First-principles data

When ITl (Cmcm) is measured, the density is 7.1 g/cm³ (298 K) and the cohesive energy is 2.1 eV per atom. Within r²SCAN+rVV10, ITl (F-43m, #216) is found to have a mass per unit volume of 4.65 g/cm3, a decomposition energy (negative if stable) of 229 meV/atom and a cohesive energy of 2.40 eV/atom.
AsCdFO2 (P4/nmm, #129) was studied in r²SCAN, where its mass per unit volume equals 5.98 g/cm3, its decomposition energy (negative if stable) equals 215 meV/atom and its cohesive energy equals 3.55 eV/atom.
Within r²SCAN, F6ScTl3 (P4/mnc, #128) is found to have a mass per unit volume of 6.78 g/cm3, a decomposition energy (negative if stable) of 11 meV/atom and a cohesive energy of 4.41 eV/atom.
When NaS2Sb (β, NaCl type, high-temperature modification, Fm-3m) is measured, the density is 3.6 g/cm³ (X-ray density). Within r²SCAN+rVV10, monoclinic NaS2Sb (C2/c, #15) is found to have a mass per unit volume of 3.67 g/cm3 and a cohesive energy of 3.33 eV/atom.
As measured, ClCs (Pm-3m) has a density of 3983 kg/m³ and a cohesive energy of 153.1 kcal/mol. Within GGA-PBE, ClCs (Cmmm, #65) is found to have a mass per unit volume of 1.82 g/cm3, a decomposition energy (negative if stable) of 59 meV/atom and a cohesive energy of 3.02 eV/atom.
MgVICl3 (P3m1) was studied in r²SCAN+U, where its mass per unit volume equals 3.29 g/cm3 and its decomposition energy (negative if stable) equals 46 meV/atom.
MgOsSi2 (Cmcm, #63) was studied in r²SCAN, where its mass per unit volume equals 7.65 g/cm3, its decomposition energy (negative if stable) equals 53 meV/atom, its cohesive energy equals 5.12 eV/atom and its electronic DOS g(EF) equals 0.09 per eV per atom.
In the lab, VN (cubic, Fm-3m) shows a density of 6.04 g/cm³ and a cohesive energy of 6.24 eV per atom (atomization enthalpy at 298 K, thermochemical cycle). Within r²SCAN, VN (P63/mmc) is found to have a mass per unit volume of 6.38 g/cm3, a decomposition energy (negative if stable) of 101 meV/atom, a cohesive energy of 5.98 eV/atom and an electronic DOS g(EF) of 0.31 per eV per atom.
Within r²SCAN, Al6O12SSr4 (I-43m, #217) is found to have a mass per unit volume of 3.07 g/cm3, a decomposition energy (negative if stable) of 9 meV/atom and a cohesive energy of 6.10 eV/atom.
Within r²SCAN+rVV10, FeI3 (C2/m, #12) is found to have a mass per unit volume of 5.22 g/cm3 and a cohesive energy of 2.61 eV/atom.
Within r²SCAN+U, CrCsF6V (Imma, #74) is found to have a mass per unit volume of 4.09 g/cm3, a decomposition energy (negative if stable) of -34 meV/atom and an electronic DOS g(EF) of 0.13 per eV per atom.
ErBi2O4I (P4/mmm) was studied in GGA-PBE, where its mass per unit volume equals 8.59 g/cm3 and its decomposition energy (negative if stable) equals -34 meV/atom.